First-principles data

formula & case & functional & remark & result \\
\hline
non-crystalline Ga-Zn oxide of metal composition Ga:Zn = 1:5 & O atom (bonded to 1 Ga and 2 Zn; 2.74 Å from the defect) at an O vacancy holding one H (charge -1; as H on metal; the missing O was bonded to 4 Zn; nearest metals Zn at 1.6 Å, Zn at 1.8 Å, Zn at 2.1 Å, Zn at 2.3 Å and Zn at 3.1 Å) & r2SCAN & not checked against measurements; a learned potential made the glass; it may ionize in a larger cell; metals trap two of the electrons, and in HSE06 such forms are almost never as stable as charge +1; without the cell's charged background, about 0.2 eV higher per unit of positive charge; with the core hole its sign may differ & initial-state chemical shift of the O 1s binding energy from its mean in the defect-free film -0.35 eV; O 1s BE shift (initial state only, same atom, defective minus pristine) -0.14 eV \\
non-crystalline In–Ga–Zn oxide with [In]:[Ga]:[Zn] = 2:1:2 & O atom (bonded to 2 In and 2 Ga; 2.84 Å from the defect) at an O vacancy holding two H (charge 0; as two H on metals; the missing O was bonded to 2 In and 1 Zn; nearest metals Zn at 2.0 Å, In at 2.1 Å, Zn at 2.9 Å, In at 3.1 Å and Zn at 3.4 Å) & r2SCAN & not checked against measurements; a learned potential made the glass; includes a lasting rearrangement of the glass; with the core hole its sign may differ & initial-state chemical shift of the O 1s binding energy from its mean in the defect-free film 0.64 eV; O 1s BE shift (initial state only, same atom, defective minus pristine) -0.15 eV \\
non-crystalline In–Ga–Zn oxide with [In]:[Ga]:[Zn] = 2:1:3 & O atom (bonded to 2 In and 2 Zn; 3.63 Å from the defect) at an O vacancy holding two H (charge +2; as one H on metal and a hydroxyl; the missing O was bonded to 2 In and 2 Zn; nearest metals In at 2.1 Å, In at 2.2 Å, Zn at 2.6 Å, Zn at 3.1 Å and Zn at 3.2 Å) & r2SCAN & not checked against measurements; a learned potential made the glass; without the cell's charged background, about 0.2 eV higher per unit of positive charge; with the core hole its sign may differ & initial-state chemical shift of the O 1s binding energy from its mean in the defect-free film 0.01 eV; O 1s BE shift (initial state only, same atom, defective minus pristine) 0.05 eV \\
non-crystalline In–Ga–Zn oxide with [In]:[Ga]:[Zn] = 1:1:2 & O atom (bonded to 1 In and 2 Zn; 3.44 Å from the defect) at interstitial H (charge -1; as a hydroxyl; nearest metals Ga at 2.3 Å, Ga at 2.4 Å, In at 2.8 Å, In at 2.8 Å and Zn at 2.9 Å) & r2SCAN & not checked against measurements; a learned potential made the glass; it may ionize in a larger cell; metals trap two of the electrons, and in HSE06 such forms are almost never as stable as charge +1; includes a lasting rearrangement of the glass; without the cell's charged background, about 0.2 eV higher per unit of positive charge; with the core hole its sign may differ & initial-state chemical shift of the O 1s binding energy from its mean in the defect-free film -0.53 eV; O 1s BE shift (initial state only, same atom, defective minus pristine) 0.01 eV \\
non-crystalline In-Zn oxide of metal composition In:Zn = 1:3 & O atom (bonded to 2 In and 2 Zn; 2.89 Å from the defect) at an O vacancy with one H 2.4 Å away (charge -1; as H on metal; the missing O was bonded to 1 In and 3 Zn; the metals nearest to the vacant site are In at 1.7 Å, Zn at 1.8 Å, Zn at 2.0 Å, Zn at 2.3 Å and In at 3.3 Å) & r2SCAN & not checked against measurements; a learned potential made the glass; it may ionize in a larger cell; metals trap two of the electrons, and in HSE06 such forms are almost never as stable as charge +1; without the cell's charged background, about 0.2 eV higher per unit of positive charge; with the core hole its sign may differ & initial-state chemical shift of the O 1s binding energy from its mean in the defect-free film 0.44 eV; O 1s BE shift (initial state only, same atom, defective minus pristine) -0.09 eV \\
amorphous In-Ga oxide (In:Ga = 3:1) & O atom (bonded to 3 In and 1 Ga; 3.09 Å from the defect) at an O vacancy holding one H (charge +1; as H on metal; the missing O was bonded to 3 In and 1 Ga; nearest metals In at 2.1 Å, In at 2.1 Å, Ga at 2.4 Å, In at 2.6 Å and In at 3.6 Å) & r2SCAN & not checked against measurements; a learned potential made the glass; without the cell's charged background, about 0.2 eV higher per unit of positive charge; with the core hole its sign may differ & initial-state chemical shift of the O 1s binding energy from its mean in the defect-free film 0.53 eV; O 1s BE shift (initial state only, same atom, defective minus pristine) -0.03 eV \\
amorphous In-Ga oxide (In:Ga = 1:5) & O atom (bonded to 1 In and 2 Ga; 2.78 Å from the defect) at an O vacancy holding one H (charge +1; as H on metal; the missing O was bonded to 1 In and 2 Ga; nearest metals Ga at 1.8 Å, In at 2.3 Å, Ga at 3.0 Å, Ga at 3.6 Å and Ga at 3.7 Å) & r2SCAN & not checked against measurements; a learned potential made the glass; includes a lasting rearrangement of the glass; without the cell's charged background, about 0.2 eV higher per unit of positive charge; with the core hole its sign may differ & initial-state chemical shift of the O 1s binding energy from its mean in the defect-free film 0.10 eV; O 1s BE shift (initial state only, same atom, defective minus pristine) -0.13 eV \\
non-crystalline In-Zn oxide of metal composition In:Zn = 1:5 & O atom (neighbours Zn at 1.89 Å (which has 4 O), Zn at 1.96 Å (4 O), Zn at 2.00 Å (5 O), Zn at 2.18 Å (5 O)), non-defective cell, melt-quench realization 4 & r2SCAN & not checked against measurements; a learned potential made the glass & initial-state chemical shift of the O 1s binding energy from its mean in the defect-free film -0.20 eV \\
non-crystalline In-Zn oxide of metal composition In:Zn = 5:1 & O atom (bonded to 3 In; 2.89 Å from the defect) at an O vacancy holding two H (charge 0; as two H on metals; the missing O was bonded to 3 In; nearest metals In at 1.8 Å, In at 2.2 Å, In at 2.3 Å, In at 3.1 Å and In at 3.3 Å) & r2SCAN & not checked against measurements; a learned potential made the glass; includes a lasting rearrangement of the glass; with the core hole its sign may differ & initial-state chemical shift of the O 1s binding energy from its mean in the defect-free film -0.12 eV; O 1s BE shift (initial state only, same atom, defective minus pristine) 0.01 eV \\
amorphous In-Ga-Zn oxide (In:Ga:Zn = 1:4:1) & O atom (bonded to 1 In and 2 Ga; to 2 In and 2 Ga without the defect; 2.46 Å from the defect) at an O vacancy (charge 0; the missing O was bonded to 1 In, 2 Ga and 1 Zn; nearest metals Ga at 1.5 Å, Zn at 1.8 Å, In at 2.3 Å, Ga at 2.8 Å and Zn at 3.1 Å) & r2SCAN & not checked against measurements; a learned potential made the glass; with the core hole its sign may differ & initial-state chemical shift of the O 1s binding energy from its mean in the defect-free film 0.08 eV; O 1s BE shift (initial state only, same atom, defective minus pristine) 0.01 eV \\
non-crystalline Ga-Zn oxide of metal composition Ga:Zn = 5:1 & O atom (bonded to 2 Ga and 1 Zn; 3.15 Å from the defect) at interstitial H (charge -1; as a hydroxyl; nearest metals Ga at 2.3 Å, Ga at 2.3 Å, Zn at 3.0 Å, Ga at 3.0 Å and Ga at 3.1 Å) & r2SCAN & not checked against measurements; a learned potential made the glass; the structure isn't a minimum in HSE06; metals trap two of the electrons; without the cell's charged background, about 0.2 eV higher per unit of positive charge; with the core hole its sign may differ & initial-state chemical shift of the O 1s binding energy from its mean in the defect-free film 0.21 eV; O 1s BE shift (initial state only, same atom, defective minus pristine) 0.15 eV \\
non-crystalline In-Zn oxide of metal composition In:Zn = 1:1 & O atom (bonded to 2 In and 2 Zn; 2.64 Å from the defect) at an O vacancy (charge +2; the missing O was bonded to 1 In and 3 Zn; nearest metals In at 1.9 Å, Zn at 2.2 Å, Zn at 2.6 Å, Zn at 3.0 Å and Zn at 3.3 Å) & r2SCAN & not checked against measurements; a learned potential made the glass; includes a lasting rearrangement of the glass; without the cell's charged background, about 0.2 eV higher per unit of positive charge; with the core hole its sign may differ & initial-state chemical shift of the O 1s binding energy from its mean in the defect-free film 0.27 eV; O 1s BE shift (initial state only, same atom, defective minus pristine) 0.53 eV \\